| compound | case | functional | remark | smallest-magnitude principal value of the ¹⁷O hyperfine tensor [MHz] | oxygen-17 hyperfine interaction tensor eigenvalue with the middle absolute value [MHz] | ¹⁷O HFC principal value A_ii (greatest in magnitude) [MHz] | A_iso^core(¹⁷O) [MHz] |
|---|---|---|---|---|---|---|---|
| low quartz (silicon(IV) oxide) | nitrogen dopant on an oxygen site, charge +1, spin 1, about C1 symmetry, nucleus: O with 2 Si at 1.58 to 1.63 Å, 2.67 Å from the atom with the most spin | HSE06 hybrid DFT | HSE06, which gave the structure, may spread the hole too far | 2.11 | 3.53 | -7.65 | 3.22 |